Simulation summary

Formula  System  Theory  Remark  Result
hydroxylated monoclinic HfO2(-111), with 2.3 terminal OH and 2.3 bridging OH per nm²  surface O atom (bonded to 3 Hf, and to W of the adsorbate; 1.2 Å below the adsorbate-free surface's top heavy atom) beside reacted W(NtBu)2(NMe2)2 (turned into C12H31N4OW (with OH from the slab, on Hf and O)), coverage 0.57 per nm²  HSE06 ΔSCF on r2SCAN+rVV10 geometries  its lab check passed, but had no case like this; other products may be lower  O 1s core-level binding energy (CLBE, from the surface's pre-adsorption vacuum level, aligned to one measured peak) 535.20 eV; XPS chemical shift of O 1s from the substrate component 0.00 eV
amorphous Al2O3 with 7.2 OH per nm²  O atom (bonded to C and Hf; O-C 1.42 Å, O-Hf 1.94 Å) of intact adsorbed Hf(OtBu)4, coverage 0.45 per nm²  HSE06 ΔSCF on r2SCAN+rVV10 geometries  its lab check passed, but had no case like this; one small patch, and a learned potential made the glass; the surface is metastable, as it has a lower form; partly dissociated, with a bond stretched by over 18%; a bond of the surface opens  O 1s core-level binding energy (CLBE, from the surface's pre-adsorption vacuum level, aligned to one measured peak) 535.94 eV; XPS chemical shift of O 1s from the substrate component -0.05 eV
SiO2(101) (α-cristobalite, 4.9 OCH3 nm⁻²)  surface O atom (bonded to Si, and to B of the adsorbate; 1.2 Å below the adsorbate-free surface's top heavy atom) beside reacted BCl3 (split into BCl2 (on O) and CH3Cl (with CH3 from the slab, with no bond to the surface)), surface concentration Γ = 0.61 nm⁻²  HSE06 ΔSCF on r2SCAN+rVV10 geometries  its lab check passed, but had no case like this; other products may be lower  O 1s core-level binding energy (CLBE, from the surface's pre-adsorption vacuum level, aligned to one measured peak) 537.49 eV; XPS chemical shift of O 1s from the substrate component 0.69 eV
hydroxyl-terminated hexagonal La2O3(0001) with a surface OH density of 10.0 nm⁻²  surface O atom (bonded to 3 La, and to Zr of the adsorbate; 0.9 Å below the adsorbate-free surface's top heavy atom) beside the adsorbed product of the step O-H* + ZrCl4 → O-ZrCl3* + HCl, surface concentration Γ = 0.83 nm⁻²  HSE06 ΔSCF on r2SCAN+rVV10 geometries  its lab check passed, but had no case like this; one of several forms of this termination; the surface is metastable, as it has a lower form; the product may have lower forms; a little less sure, as it converged slowly  O 1s core-level binding energy (CLBE, from the surface's pre-adsorption vacuum level, aligned to one measured peak) 533.13 eV